Simulation summary

We ran r²SCAN+rVV10 on an unsupported 8-cation-layer (001) slab cleaved from ferroelectric o-Hf0.5Zr0.5O2 (Pca21) ([001] polar axis, layer-by-layer Hf/Zr ordering, in-plane lattice vectors relaxed, as-cut reference areas, adsorbate-free, faces assigned by as-cut polarity) (remark: not checked against measurements; the film left that phase as it relaxed, and what it became depends on the search) and found that its spacing between cation layers 7 and 8 (counted from the polarization's positive face) is 2.433 Å.

We ran r²SCAN+rVV10 on an unsupported 8-cation-layer (101) slab cleaved from ferroelectric o-HfO2 (Pca21) (polar c axis, 1 O replaced with F (2 F per O) on each face of a 36 Å² surface cell) (remark: not checked against measurements; it may have no barrier to the lower form; only metastable) and found that its spacing between cation layers 7 and 8 (counted from the polarization's positive face) is 1.671 Å.